Task: estimate the r2SCAN+rVV10 result for amorphous Zn79Sn21 oxide (remark: a learned potential made the glass).
Answer: constant-volume specific heat (harmonic approximation, 100 K) 0.213 J/g·K, constant-volume specific heat (harmonic approximation, 150 K) 0.304 J/g·K, constant-volume specific heat (harmonic approximation, 200 K) 0.372 J/g·K, constant-volume specific heat (harmonic approximation, 250 K) 0.421 J/g·K, constant-volume specific heat (harmonic approximation, 300 K) 0.456 J/g·K and constant-volume specific heat (harmonic approximation, 400 K) 0.500 J/g·K

Task: estimate the r2SCAN+rVV10 result for amorphous In78Sn22 oxide (remark: a learned potential made the glass).
Answer: constant-volume specific heat (harmonic approximation, 100 K) 0.164 J/g·K, constant-volume specific heat (harmonic approximation, 150 K) 0.237 J/g·K, constant-volume specific heat (harmonic approximation, 200 K) 0.292 J/g·K, constant-volume specific heat (harmonic approximation, 250 K) 0.333 J/g·K, constant-volume specific heat (harmonic approximation, 300 K) 0.362 J/g·K and constant-volume specific heat (harmonic approximation, 400 K) 0.398 J/g·K